First-principles data

We ran PBEsol on BiAsTe$_3$ (space group P2$_1$/m) and found that its a-axis length is 7.075 Å, its b is 4.157 Å, its unit-cell parameter c is 11.00 Å, its ρ$_{calc}$ is 6.944 g/cm3, its average distance from each atom to its closest neighbor is 2.899 Å and its lattice parameter β (conventional cell) is 99.63 °.
We ran r2SCAN on a neutral H interstitial in Li2PdBr6 (space group P-31m) (27-atom cell, from the pure elements) (remark: doubtful: it includes the strain energy of another functional's geometry) and found that its E$_f$ is 0.30 eV.
When the (110) face of fluorite-type PtSn$_2$ (film thickness 9.1 Å) is calculated with r2SCAN, the average distance from each atom to its closest neighbor is 2.726 Å, the vertical distance between the film's topmost and bottommost nuclei is 7.015 Å and the shortest interatomic contact is 2.644 Å.
When the (11$\bar{2}$0) face of Ca$_2$AgAuAs$_2$ (space group P$\bar{6}$m2) (film thickness 6.6 Å) is calculated with HSE06 (remark: doubtful: it includes the strain energy of another functional's geometry), the γ$_{surf}$ is 0.86 J/m^2.
When Sb substituting for Mg in MgZn3SSe3 (space group Cm) (1 in 4) is calculated with HSE06, the calculated maximum gap around the Fermi energy is 0.681 eV and the calculated HOMO-LUMO gap is 0.000 eV.
When the (10-10) surface of Ca2Cu3Ga (space group P63/mmc) (9.2 Å film) is calculated with r2SCAN, the γ$_{surf}$ is 0.78 J/m^2.
When the Co$_{Si}$ defect (next to 3 Ge and 1 Sn) in Si$_2$GeSn (space group R$\bar{3}$m) (site fraction 1/16) is calculated with r²SCAN+rVV10, the ΔE$_{sub}$ is 1.75 eV.
When SrTiIr (space group P4/nmm) is calculated with SCAN+rVV10 (remark: doubtful: it includes the strain energy of another functional's geometry), the E$_{form}$ is -0.62 eV atom⁻¹.
When the (10$\bar{1}$0) face of hexagonal Cr$_2$N (film thickness 12.3 Å) is calculated with r2SCAN, the work function Φ is 4.31 eV. Experiment gives Cr2N (P-31m) a work function of 3.45 eV (film, 298 K, ion-plasma coating on steel, glow-discharge cleaned, contact potential difference).
We ran PET-OMat-S (machine-learned potential) on the neutral V$_{Y}$ defect (next to 5 Al, 6 Y and 4 Zn) in Y$_3$Zn$_2$Al$_3$ (space group Cmcm) (pure-element reservoirs, 48-atom supercell) and found that its E$_f$ is 2.48 eV.
We ran rMS-RPBEl on Zn$_2$OS (space group I$\bar{4}$2d) (remark: doubtful: it includes the strain energy of another functional's geometry) and found that its E$_{form}$ is -0.91 eV atom⁻¹.
When the (010) face of Tl$_5$Cl$_3$Br$_2$ (space group C2/m) (film thickness 4.4 Å) is calculated with r2SCAN, the γ$_{surf}$ is 0.12 J/m^2.
When the Au$_{In}$ defect in 3R-AgInO$_2$ (site fraction 1/7) is calculated with vdW-DF-cx, the total magnetization of the cell is 1.926 μ_B and the highest spin moment of any atom is 0.732 μ_B.
When AlGa (space group Amm2) is calculated with r2SCAN, the DOS near E$_F$ (about ±0.4 eV) is 0.347 states/eV per atom.
When the (010) face of BaVSn$_2$F$_8$ (space group P$\bar{1}$) (film thickness 16.5 Å) is calculated with r²SCAN+D3(BJ)-ATM, the electron affinity χ is 2.42 eV.
When a neutral Au-on-Se antisite (next to 2 Cr and 1 Se) in CrAuSe4 (space group P2/m) (24-atom cell) is calculated with BEEF-vdW (remark: doubtful: the moment doesn't fit the electron count, so bands are partly filled on this k-mesh), the total magnetization of the cell is 0.588 μ_B and the highest spin moment of any atom is 3.042 μ_B.
When substitutional sodium on the scandium site (site 1 of 2) in discandium trisulfide (Sc2S3) (space group Fddd, #70) (1/16 substitution) is calculated with PBEsol (remark: doubtful), the ΔE$_{sub}$ is 5.45 eV.
When Zr substituting for Y in YScAg4 (space group P4/mmm) (1 in 4) is calculated with r2SCAN, the DOS near E$_F$ (about ±0.4 eV) is 0.397 states/eV per atom.
When a neutral Te vacancy (site 1 of 4) in Cd6SSeTe4 (space group P3m1) (36-atom cell, from the pure elements) is calculated with PET-OMat-S+D3(BJ) (machine-learned potential), the E$_f$ is 2.22 eV.
When a (10-10) film of Y3PdAl3Si2 (about 12 Å thick (on the ordered crystal's own axes)) is calculated with HISS, the calculated E$_g$ is 0.00 eV.
We ran HISS on Pt3Al (space group Pm-3m) and found that its calculated E$_g$ is 0.00 eV.
We ran GW (G₀W₀@PBEsol) on CaZnAsH (space group Cmc2$_1$) and found that its calculated E$_g$ is 1.66 eV.
We ran r²SCAN+rVV10 on the (11-20) surface of Ru3Ir2Ni (space group P3m1) (4.0 Å film) and found that its DOS near E$_F$ (about ±0.2 eV) is 1.657 states/eV per atom.
When the (100) face of HfMoN (space group P4/nmm) (film thickness 9.5 Å) is calculated with r²SCAN+rVV10+SOC, the calculated E$_g$ is 0.00 eV.